{"formula": "Pd7AuAs2", "sg": "I4/mmm", "xc": "PBEsol with the coupling to phonons", "Sommerfeld coefficient γ [mJ/(mol K²)]": 14.01}
{"formula": "TiFeAs", "sg": "Pnma", "xc": "r²SCAN", "density [g/cm³]": 7.00, "energy above competing phases [meV/atom]": 38, "cohesive energy [eV/atom]": 4.74, "states at Fermi level [per eV per atom]": 0.50}
{"formula": "CuCd2AlTe4", "sg": "I-42m", "xc": "HSE06+D3", "calculated band gap [eV]": 2.03}
{"formula": "ordered Ta0.5Nb0.5O2", "sg": "P21", "xc": "HSE06", "calculated least direct gap [eV]": 1.49}